crystal & space group & case & functional & remark & formation energy from the elements [eV/atom] & experiment \\
\hline
Mg2ZrSnS6 & R3 & - & PET-OMat-S (machine-learned potential) & - & -1.1 & - \\
Al6Au5Pd & C2/m, No. 12 & - & LDA & doubtful: it includes the strain energy of another functional's geometry & -0.5 & - \\
HfO8Si3 & R3m, No. 160 & - & LDA & - & -3.2 & - \\
MnFePd6 & P4/mmm & - & PBE & - & -0.2 & - \\
CSnVZr & Pmm2, No. 25 & - & PET-MAD-S 1.6 (machine-learned potential) & - & 0.6 & - \\
CNSc2 & R-3m, No. 166 & - & PBE & - & -1.0 & - \\
S6TiZr2 & P-3m1, No. 164 & - & r²SCAN & doubtful: it includes the strain energy of another functional's geometry & -1.4 & - \\
CCrNV & Cm, No. 8 & - & PBEsol & not the ground state & -0.5 & - \\
CuMgO4Zn2 & P-42m, No. 111 & - & SevenNet-0 (machine-learned potential) & - & -1.5 & - \\
rock-salt VN & Fm-3m & - & WC & - & -1.1 & formation enthalpy -218 kJ/mol, or -1.13 eV/atom (face centred cubic) \\
NbO10Sb2Ta & Pm, No. 6 & - & r²SCAN & doubtful: it includes the strain energy of another functional's geometry & -2.1 & - \\
Zn5S4Se & Imm2 & - & LDA & doubtful: it includes the strain energy of another functional's geometry & -0.9 & - \\
InNb6Sn & Pm-3, No. 200 & - & PBEsol & - & -0.1 & - \\
Ge2N2O & C2/m & - & MACE-MPA-0 (machine-learned potential) & - & -0.5 & - \\
GaInO3 & R32, No. 155 & - & PBE & doubtful: it includes the strain energy of another functional's geometry & -1.6 & - \\
As3Ga2In2P & Pm, No. 6 & - & MACE-MPA-0+D3(BJ) (machine-learned potential) & - & -0.2 & - \\
BiYO3 & Pmm2 & - & PBE+D3(BJ) & - & -2.3 & - \\
ReSSe & R3m, No. 160 & - & PBE+D3(BJ) & - & -0.2 & - \\
BiLuPY & R3m, No. 160 & - & PBE & - & -1.2 & - \\
TlNaBa2I6 & P4/mmm & - & PET-MAD-S 1.6 (machine-learned potential) & - & -1.6 & - \\
O4Ru3 & Fd-3m, No. 227 & - & PBEsol & doubtful: it includes the strain energy of another functional's geometry & -0.4 & - \\
Al2Ga3InP6 & P3m1, No. 156 & - & WC & - & -0.4 & - \\
Cl3Sc & - & 2D form & PBEsol & - & -2.2 & - \\
CSiSn2 & Cm, No. 8 & - & r²SCAN & - & 0.4 & - \\